DFT results

* YAgAu4Al2 (R-3m): r²SCAN Al 3p electron count per atom (filled states) 2.5, centroid of the occupied Al 3p PDOS (E_F = 0) -3.83 eV
* U2H2Br3Cl (P3m1): r2SCAN+rVV10 U 6d electron count per atom (filled states) 1.9, U 5f electron count per atom (filled states) 3.2, DOS-weighted average of E − E_VBM over occupied U 5f states -0.32 eV, H 1s electron count per atom (filled states) 1.1, DOS-weighted average of E − E_VBM over occupied H 1s states -4.46 eV, Br 4p electron count per atom (filled states) 5.2
* Mg4Zn3Sb2O12 (#15): r²SCAN Zn 3d electron count per atom (filled states) 9.9, DOS-weighted average of E − E_VBM over occupied Zn 3d states -4.19 eV, Sb 5s electron count per atom (filled states) 0.7, DOS-weighted average of E − E_VBM over occupied Sb 5s states -8.24 eV, Sb 5p electron count per atom (filled states) 1.1, DOS-weighted average of E − E_VBM over occupied Sb 5p states -4.93 eV
* T′-phase Eu2CuO4: r2SCAN+U Eu 5d electron count per atom (filled states) 1.2, DOS-weighted average of E − E_VBM over occupied Eu 5d states -2.97 eV, Eu 4f electron count per atom (filled states) 6.2, DOS-weighted average of E − E_VBM over occupied Eu 4f states -1.04 eV, Cu 3d electron count per atom (filled states) 9.2, DOS-weighted average of E − E_VBM over occupied Cu 3d states -4.38 eV
* La2Mg4FeCu (#38): r²SCAN La 5d electron count per atom (filled states) 2.9, centroid of the occupied La 5d PDOS (E_F = 0) -1.61 eV, La 4f electron count per atom (filled states) 0.2, centroid of the occupied La 4f PDOS (E_F = 0) -1.11 eV, Fe 3d electron count per atom (filled states) 6.9, centroid of the occupied Fe 3d PDOS (E_F = 0) -2.23 eV
* MgFeO(PO4) (Cc): r2SCAN+U Fe 3d electron count per atom (filled states) 5.6, DOS-weighted average of E − E_VBM over occupied Fe 3d states -5.68 eV, P 3p electron count per atom (filled states) 1.0, DOS-weighted average of E − E_VBM over occupied P 3p states -6.01 eV, O 2p electron count per atom (filled states) 5.2, DOS-weighted average of E − E_VBM over occupied O 2p states -3.46 eV
* Co4AlGe3 (#146): r²SCAN Ge 4p electron count per atom (filled states) 2.9, centroid of the occupied Ge 4p PDOS (E_F = 0) -4.95 eV
* Y2Ni2Ge (C2/c): r²SCAN Ge 4p electron count per atom (filled states) 3.2, centroid of the occupied Ge 4p PDOS (E_F = 0) -3.18 eV
* Rb3P (P63/mmc): r2SCAN+rVV10 Rb 4p electron count per atom (filled states) 6.0, DOS-weighted average of E − E_VBM over occupied Rb 4p states -12.38 eV, P 3p electron count per atom (filled states) 4.8, DOS-weighted average of E − E_VBM over occupied P 3p states -0.41 eV
* NbVCTe2 (#156): r2SCAN+rVV10 Nb 4d electron count per atom (filled states) 4.2, V 3d electron count per atom (filled states) 3.9, centroid of the occupied V 3d PDOS (E_F = 0) -2.49 eV, C 2p electron count per atom (filled states) 3.3, centroid of the occupied C 2p PDOS (E_F = 0) -4.20 eV, Te 5s electron count per atom (filled states) 1.8
* Y8CSe3S4 (#166): r²SCAN Y 4d electron count per atom (filled states) 2.1, C 2p electron count per atom (filled states) 3.4, centroid of the occupied C 2p PDOS (E_F = 0) -2.62 eV, Se 4p electron count per atom (filled states) 4.6, centroid of the occupied Se 4p PDOS (E_F = 0) -5.08 eV, S 3p electron count per atom (filled states) 4.7
* Na2LaCeTi4O12 (C2): r2SCAN+U Ce 4f electron count per atom (filled states) 1.2, DOS-weighted average of E − E_VBM over occupied Ce 4f states -0.39 eV, Ti 3d electron count per atom (filled states) 1.9, DOS-weighted average of E − E_VBM over occupied Ti 3d states -5.06 eV, O 2p electron count per atom (filled states) 4.9, DOS-weighted average of E − E_VBM over occupied O 2p states -4.02 eV